When Sn6STe5 (P-3m1) (pressurized to 3 GPa) is calculated with DFT (PBEsol), the lowest optical-branch frequency at the BZ center (negative for an imaginary mode) is 37.49 cm-1.

When In2BiSe (R-3m) (constrained to the In2BiTe lattice) is calculated with DFT-LDA, the lowest optical-branch frequency at the BZ center (negative for an imaginary mode) is 55.78 cm-1.